Computed values

| formula | space group | system | experiment | theory | remark | surface energy per unit area [J/m^2] |
|---|---|---|---|---|---|---|
| wolframite-type gallium niobate | - | (001) facet, 4.9 Å film | - | TM | doubtful: it includes the strain energy of another functional's geometry | 1.30 |
| U2AsN2 | P-3m1 | (11-20) surface, 5.7 Å film | - | DFT-PBEsol | - | 1.64 |
| vanadium germanide V7Ge | I4/mmm | (100) facet, 10.5 Å film | - | vdW-DF2 | doubtful: it includes the strain energy of another functional's geometry | 1.85 |
| intermetallic Hf4MnFe3 | P4/mmm | (110) facet, 11.0 Å film | - | DFT-PBEsol | - | 2.47 |
| ruthenium iridium oxide Ru2IrO6 | P-3m1 | (10-10) facet, 11.9 Å film | - | DFT-HSE06 | doubtful: it includes the strain energy of another functional's geometry | 1.34 |
| gadolinium copper germanide GdCuGe | P6_3/mmc | (11-20) facet, 8.4 Å film | - | DFT-HSE06 | doubtful: it includes the strain energy of another functional's geometry | 1.53 |
| hcp tin | - | (0001) facet, 16.0 Å film | Sn (I41/amd): mean surface energy = 0.673 J/m² (at melting point, in vacuum, zero creep) | DFT-PBEsol | - | 0.48 |
| intermetallic MgAu2Bi | P4/mmm | (110) facet, 12.1 Å film | - | DFT-HSE06 | doubtful: it includes the strain energy of another functional's geometry | 0.56 |
| magnesium actinium oxide MgAc2O4 | I4/mmm | (100) facet, 3.9 Å film | - | MACE-MPA-0 (machine-learned potential) | - | 0.77 |
| intermetallic CoPdNi2 | P4/mmm | (110) facet, 7.3 Å film | - | PET-OMat-S (machine-learned potential) | - | 2.01 |
| MoPt2SiGe2 | Pmc21 | (110) surface, 9.9 Å film | - | DFT-PBEsol | - | 1.90 |
| intermetallic MnCoZn2 | I4/mmm | (100) facet, 5.5 Å film | - | DFT-r2SCAN | - | 1.67 |
| intermetallic ScRuNiZn | F-43m | (110) facet, 4.3 Å film | - | DFT-PBEsol | - | 1.54 |
| Cu6InSn | P-6m2 | (11-20) surface, 5.4 Å film | - | DFT-PBEsol | - | 1.12 |
| InGa3P3Sb | P3m1 | (11-20) surface, 8.1 Å film | - | mBEEF | doubtful: it includes the strain energy of another functional's geometry | 0.48 |
| intermetallic TaIr | Pmma | (001) facet, 9.6 Å film | - | PET-OMAD-S (machine-learned potential) | - | 2.56 |